First-principles data

r²SCAN molecular dynamics predicts that the recoil ejection of Cl from the surface of (111) surface of aluminum, initially bare, with 10.9 chlorine atoms added per square nanometer (kick along the outward normal to the Cl atom, which has 1 Cl-Al bond to the surface and is outermost, 0.83 nm² cell at 0 K, one trajectory after a recoil of 6.867 eV) has a kinetic energy of the Cl along the normal (at 8.89 fs) of 5.77 eV, a kinetic energy of the Cl along the normal (at 19.15 fs) of 4.21 eV, a kinetic energy of the Cl along the normal (at 29.11 fs) of 3.11 eV, a kinetic energy of the Cl along the normal (at 43.26 fs) of 2.12 eV, a kinetic energy of the Cl along the normal (at 60.02 fs) of 1.57 eV and a kinetic energy of the Cl along the normal (at 79.07 fs) of 1.26 eV.
r²SCAN molecular dynamics gives the recoil ejection of Cl from the surface of chlorinated m-HfO<sub>2</sub>(-111) with 2.3 terminal Cl and 6.9 bridging Cl per nm² (kick along the outward normal to the Cl atom, which has 3 Cl-Hf bonds to the surface and lies 0.47 Å below the highest atom, 1.31 nm² cell at 0 K, one trajectory after a recoil of 5.999 eV) (remark: the fragment may still share charge with the slab where its flight was stopped) a kinetic energy of the Cl along the normal (at 9.34 fs) of 5.29 eV, a kinetic energy of the Cl along the normal (at 19.93 fs) of 4.09 eV, a kinetic energy of the Cl along the normal (at 32.05 fs) of 3.05 eV, a kinetic energy of the Cl along the normal (at 43.55 fs) of 2.38 eV, a kinetic energy of the Cl along the normal (at 59.26 fs) of 1.79 eV and a kinetic energy of the Cl along the normal (at 76.92 fs) of 1.41 eV.